rock salt PbSe (Fm-3m, No. 225), phosphorus replacing selenium (P_Se) by HSE06 + a hydrogenic model with r²SCAN's band mass (remark: spin-orbit coupling matters here, and is left out; this method missed its lab check) -> transition level above valence band (0/-1) 0.00 eV, transition level below conduction band (0/-1) 0.72 eV
tetragonal Al3Ti (I4/mmm, No. 139), free-standing 3.21 nm thick (001) film, Al3Ti-type (D022), 15 atomic planes, Al-terminated top and bottom, 300 K, transport direction [010] by DFT (r2SCAN) (remark: not checked against measurements) -> ballistic conductance per width 16.2 G₀/nm, ballistic conductance per cross-sectional area 0.390 ×10¹⁵ S/m², ratio to the bulk's ballistic conductance per area 0.708, ratio to the bulk's conductivity (at the same constant relaxation time) 0.600